IrRu2Hf3 [P4/mmm, No. 123]
functional: SevenNet-l3i5 (machine-learned potential)
remark: without LO-TO splitting
highest-frequency Γ mode without LO–TO splitting: 167 cm^-1

BeCN2 [I-4m2]
functional: r²SCAN
conduction-band effective mass: 0.74 m0

delafossite AgInO2 [R-3m], -2.4% uniaxial strain along [1-100]
functional: LDA
E(ε) − E(0): 3.303 meV/atom
σ_uniaxial (tensile > 0): -3.067 GPa

GaPtV [F-43m, No. 216]
functional: PET-OMAD-S (machine-learned potential)
remark: without LO-TO splitting
highest-frequency Γ mode without LO–TO splitting: 234 cm^-1

InYO3 [Pna21, No. 33]
functional: PBEsol0
calculated minimum vertical band gap: 4.862 eV

PbZnAg2Te4 [I-4, No. 82]
functional: r²SCAN
volume per atom: 33.0 Å3/atom

ScAgZnAl [F-43m]
functional: HSE06
remark: without LO-TO splitting
highest-frequency Γ mode without LO–TO splitting: 238 cm^-1

IrNiCu [I4mm], on the lattice of CoNiCu
functional: HSE06
lowest zone-center optical phonon frequency (negative if imaginary): 140.4 cm^-1

Cd5ZnSe4Te2 [P3m1]
functional: HSE06
calculated band-gap energy: 0.85 eV

YC6 [R-3m, No. 166]
functional: PBEsol
calculated band-gap energy: 0.00 eV

Al4NbZr [F-43m, No. 216], +0.5% (001) biaxial strain
functional: r²SCAN
theoretical density: 4.822 g/cm^3
mean nearest-neighbour (NN) spacing: 2.753 angstrom
shortest Nb–X distance (X in the first shell): 3.049 angstrom
longest center-to-vertex distance in the Nb coordination polyhedron: 3.197 angstrom
strain component in the direction normal to (001): -0.222 %

wurtzite InP [P63mc], -2.4% uniaxial strain along [11-20], other dimensions held
functional: HSE06
mean nearest-neighbour (NN) spacing: 2.528 angstrom
shortest In–X distance (X in the first shell): 2.528 angstrom
longest center-to-vertex distance in the In coordination polyhedron: 2.547 angstrom

Ta3TiSi2 [Fmm2, No. 42]
functional: HSEsol
volume per atom: 15.5 Å3/atom

Hf2ZrS2Se4 [C2/m], -3% biaxial strain in the (001) plane
functional: PET-OMat-S+D3(BJ) (machine-learned potential)
lowest zone-center optical phonon frequency (negative if imaginary): 57.92 cm^-1

NbHf2As [P4/mmm, No. 123]
functional: rVV10
volume per atom: 19.6 Å3/atom

ZnAg2Cl4 [I-4, No. 82]
functional: PBEsol
hole effective mass (harmonic mean over directions): 1.929 m0
Hill shear modulus: 4.19 GPa
aggregate Young's modulus Y (VRH): 11.31 GPa
elastic tensor component C11: 20.06 GPa
elastic tensor component C12: 16.20 GPa
elastic tensor component C13: 9.52 GPa

CdCuLu [P63/mmc, No. 194]
functional: MS0
E_form: -0.23 eV per atom

W4VTa3 [Cmmm, No. 65]
functional: PET-MAD-S 1.6 (machine-learned potential)
volume per atom: 16.3 Å3/atom

MgCN2 [R-3m, No. 166]
functional: G0W0+BSE
binding energy of the lowest zero-momentum exciton: 1.081 eV
real part of the complex refractive index at 589 nm with excitonic effects: 1.843

SnGeSi6 [Pm], +0.75% shear strain between [100] and [001]
functional: LC-ωPBE
calculated band-gap energy: 4.67 eV

TlYSe2 [P63/mmc, No. 194]
functional: DD-RSH-CAM
calculated minimum vertical band gap: 2.944 eV

RhPdFeGe [F-43m, No. 216]
functional: HSE06
density of states within about 0.2 eV of the Fermi energy: 0.592 states/eV per atom
DOS spin polarization near EF: -33.41 %
largest local magnetic moment (spin contribution): 3.556 Bohr magnetons

ordered Mg0.5Zn0.5Te [P-4m2, No. 115]
functional: PBEsol
volume per atom: 30.6 Å3/atom

AgTi3N2 [P63/mmc, No. 194]
functional: r²SCAN
theoretical density: 6.324 g/cm^3
mean nearest-neighbour (NN) spacing: 2.203 angstrom
lattice constant a: 3.014 angstrom
c: 18.66 angstrom
mean Ag-site bond distance (CN = 12): 2.968 angstrom

solid hydrogen peroxide (HO), at 2 GPa
functional: r2SCAN+D3(BJ)
lowest zone-center optical phonon frequency (negative if imaginary): 109.6 cm^-1

CuPtF6 [R-3], -1% uniaxial strain along [0001]
functional: r²SCAN
mean transverse strain ε_trans: 0.535 %

Ti3SSe5 [P3m1]
functional: r2SCAN+D3(BJ)
E_form: -1.35 eV per atom

CuInAl3GaO8 [R3m], -1.5% biaxial strain in the (0001) plane
functional: PET-MAD-S 1.6 (machine-learned potential)
volume per atom: 9.9 Å3/atom

SrZn2InSi [I4mm]
functional: LDA
density of states within about 0.2 eV of the Fermi energy: 0.233 states/eV per atom

AlGa2AgGd [I-4m2, No. 119]
functional: HSE06
density of states within about 0.2 eV of the Fermi energy: 0.179 states/eV per atom
DOS spin polarization near EF: -0.28 %
Hill shear modulus: 56.55 GPa
aggregate Young's modulus Y (VRH): 138.9 GPa
elastic tensor component C11: 147.1 GPa
elastic tensor component C12: 46.16 GPa

VTiC [Pmn21, No. 31]
functional: r²SCAN
electron-phonon interaction constant lambda: 0.357
300 K electron mean free path: 4.796 nm

CoRuVSi3 [R3m, No. 160], -1% (0001) biaxial strain
functional: SevenNet-0 (machine-learned potential)
lowest zone-center optical phonon frequency (negative if imaginary): 74.91 cm^-1